DFT results

Sn$_{2}$K$_{2}$PSb (P3m1) / DFT (r2SCAN) / formation energy -0.41 eV/atom
calcite-type strontium carbonate / SCAN+rVV10 / formation energy -2.50 eV/atom [measured: SrCO3 (strontianite, Pnma): formation enthalpy = -1225.8 kJ/mol (298 K)]